Simulation summary

Calculations on PbGe$_{8}$Si$_{3}$ in P3m1, #156 (strained +0.75% in shear between [1$\bar{1}$00] and [11$\bar{2}$0]) with HSE06 yield a theoretical E$_{g}$ of 0.15 eV.